crystal; symmetry; functional; minimum optical phonon frequency ω_min at the Γ point (imaginary modes negative) [1/cm]
monoclinic Cu4AgCo2; No. 12; PET-OMat-S (machine-learned potential); 82.88